Calculated properties

DFT-r2SCAN run on Ga3ZnAg4La2 (P-4m2, No. 115), Ga_Ag⁰ center (site 1 of 3), simulation box of 30 atoms finished: average nearest-neighbor outward relaxation at the defect site = -0.026 Å, largest atomic shift in the host crystal = 0.094 Å
DFT-r2SCAN run on YAg4Al8 (C2/m), neutral Ag-on-Al antisite (12-fold site), 26-atom cell finished: average nearest-neighbor outward relaxation at the defect site = 0.003 Å, largest atomic shift in the host crystal = 0.105 Å
DFT-r2SCAN run on ZnAuHf4C2 (P-6m2, No. 187), V_Zn⁰ center, simulation box of 32 atoms finished: average nearest-neighbor outward relaxation at the defect site = -0.009 Å, largest atomic shift in the host crystal = 0.109 Å
DFT-r2SCAN run on Cd7S2Te5 (R3m), neutral Cd vacancy (site 1 of 7), 42-atom cell finished: average nearest-neighbor outward relaxation at the defect site = -0.251 Å, largest atomic shift in the host crystal = 0.306 Å
DFT-r2SCAN run on Ni2NbTiSi4 (P4mm, No. 99), V_Ni⁰ center, simulation box of 32 atoms finished: average nearest-neighbor outward relaxation at the defect site = -0.048 Å, largest atomic shift in the host crystal = 0.231 Å
DFT-r2SCAN run on CuAuMg4 (I422, No. 97), V_Au⁰ center, simulation box of 48 atoms finished: average nearest-neighbor outward relaxation at the defect site = -0.050 Å, largest atomic shift in the host crystal = 0.089 Å
DFT-r2SCAN run on Cu5Ag (P4/mmm, No. 123), Cu_Ag⁰ center, simulation box of 54 atoms finished: average nearest-neighbor outward relaxation at the defect site = -0.051 Å, largest atomic shift in the host crystal = 0.052 Å
DFT-r2SCAN run on Ga4N2PAs (Cm, No. 8), N_P⁰ center, simulation box of 32 atoms finished: average nearest-neighbor outward relaxation at the defect site = -0.242 Å, largest atomic shift in the host crystal = 0.286 Å
DFT-r2SCAN run on Zn7Cu4La3 (C2/m, No. 12), V_La⁰ center (site 1 of 2), simulation box of 28 atoms finished: average nearest-neighbor outward relaxation at the defect site = -0.087 Å, largest atomic shift in the host crystal = 0.786 Å
DFT-r2SCAN run on ordered Mg0.2Zn0.8 (C2/m, No. 12), V_Zn⁰ center, simulation box of 30 atoms finished: average nearest-neighbor outward relaxation at the defect site = -0.049 Å, largest atomic shift in the host crystal = 0.614 Å
DFT-PBEsol run on FeRuLa2Si4 (Amm2, No. 38), Ru_Fe⁰ center, simulation box of 32 atoms finished: average nearest-neighbor outward relaxation at the defect site = 0.058 Å, largest atomic shift in the host crystal = 0.065 Å
DFT-r2SCAN run on ordered Sn0.4375Ge0.4375Si0.125 (P3m1, No. 156), V_Ge⁰ center (site 1 of 7), simulation box of 48 atoms finished: average nearest-neighbor outward relaxation at the defect site = -0.481 Å, largest atomic shift in the host crystal = 1.973 Å
DFT-r2SCAN run on HgCd6S5Se2 (R3m, No. 160), V_Cd⁰ center (site 6 of 6), simulation box of 42 atoms finished: average nearest-neighbor outward relaxation at the defect site = -0.056 Å, largest atomic shift in the host crystal = 0.164 Å
DFT-r2SCAN run on Zn2Mg2Sr (I4/mmm, No. 139), Sr_Zn⁰ center, simulation box of 25 atoms finished: average nearest-neighbor outward relaxation at the defect site = 0.267 Å, largest atomic shift in the host crystal = 0.744 Å
DFT-r2SCAN run on Pb3SrTe4 (Cmmm, No. 65), V_Te⁰ center (next to 5 Pb and 1 Sr), simulation box of 32 atoms finished: average nearest-neighbor outward relaxation at the defect site = -0.115 Å, largest atomic shift in the host crystal = 0.565 Å
rVV10 run on NbMo2VS8 (Cm, No. 8), Va_Mo⁰ center (site 2 of 2), simulation box of 24 atoms (remark: doubtful: the cell, or its vacuum, may be too small for this result) finished: average nearest-neighbor outward relaxation at the defect site = 0.118 Å, largest atomic shift in the host crystal = 0.662 Å